Simulation summary

Calculations on cubic TiVMoPt (space group F-43m) with MACE-MPA-0 (machine-learned potential) yield a shear modulus (Hill average) of 76.97 GPa, a Young's modulus (Hill average) of 207.6 GPa, an elastic constant C11 of 327.2 GPa, an elastic constant C12 of 178.3 GPa, an elastic constant C44 of 78.69 GPa and a Poisson's ratio (Hill average) of 0.348.
Calculations on trigonal ZrSn2S5Se (space group P3m1) with r²SCAN+rVV10 yield a calculated band gap of 0.98 eV.
Calculations on orthorhombic ordered Nb0.5Ta0.5 (space group Cmmm) with WC yield a calculated band gap of 0.00 eV.
Calculations on TiMo3C2N2 (space group P-3m1) with PBEsol yield a bulk modulus of 343 GPa.
Calculations on monoclinic ordered Al0.75Ga0.25Se0.5S0.5 (space group Pm) with HSE06+D3 yield a volume of 23.6 Å³ per atom.
With SOGGA11, we obtain for zinc blende MgSe (-0.8% biaxial strain in the (001) plane) (remark: doubtful: the cells may be in different spin or electronic states, so their differences needn't come from the stated change) a volume of 27.3 Å³ per atom.
With HSE06+D3(BJ), we obtain for trigonal Zr3S5Te (space group P3m1) (+3% uniaxial strain along [11-20], other dimensions held) a calculated band gap of 0.00 eV.
Calculations on monoclinic AgNCO (space group P21/m) (-4.5% uniaxial strain along [100], other dimensions held) with r²SCANh yield a calculated smallest direct gap of 4.335 eV.
Calculations on orthorhombic BGaAl3As5 (space group Imm2) with PBEsol (remark: doubtful) yield a static dielectric constant of 13.1.
Calculations on BaPtZnAl2 (space group I4mm) with vdW-DF-C09 yield a density of states within about 0.2 eV of the Fermi level of 0.656 states/eV per atom.
With r2SCAN, we obtain for triclinic BeAg2PbTe3Se (space group P1) a density of 6.267 g/cm³, a mean distance to the nearest neighbour of 2.486 Å, a lattice constant a of 6.236 Å, a lattice constant b of 6.313 Å, a lattice constant c of 7.425 Å and a mean distance from the Pb site to its 4 nearest neighbours of 2.859 Å.
Calculations on orthorhombic HfTa2C2 (space group Immm) with r2SCAN yield a density of states within about 0.2 eV of the Fermi level of 0.285 states/eV per atom.